DFT results

Calculations on CoPd7 (space group Fm-3m) with SevenNet-0 (machine-learned potential) yield a VRH shear modulus G of 46.87 GPa, a modulus of elasticity (Hill average) of 128.7 GPa, a second-order elastic constant C11 of 197.0 GPa, a second-order elastic constant C12 of 153.6 GPa, a second-order elastic constant C44 of 78.02 GPa and a VRH Poisson's ratio of 0.372.
Calculations on NbCuAl (space group Imma) (on the lattice of ZrCuAl) with MACE-MPA-0 (machine-learned potential) yield a VRH shear modulus G of 56.62 GPa, a modulus of elasticity (Hill average) of 138.5 GPa, a VRH Poisson's ratio of 0.223, a polycrystalline longitudinal sound velocity of 5.047 km/s, a shear sound speed (polycrystalline) of 3.014 km/s and an elastic Debye temperature θ_D of 391.8 K.
Calculations on C6H23N3NiO7Te (space group P-1) with rVV10 yield a VRH shear modulus G of 6.62 GPa, a modulus of elasticity (Hill average) of 17.82 GPa, a maximum site-projected spin moment of 1.555 Bohr magnetons and a VRH Poisson's ratio of 0.347.
With EAM (force field), we obtain for TiCu3 (space group No. 221) a VRH shear modulus G of 19.65 GPa, a modulus of elasticity (Hill average) of 54.14 GPa, a second-order elastic constant C11 of 78.04 GPa, a second-order elastic constant C12 of 71.58 GPa, a second-order elastic constant C44 of 51.06 GPa and a VRH Poisson's ratio of 0.378.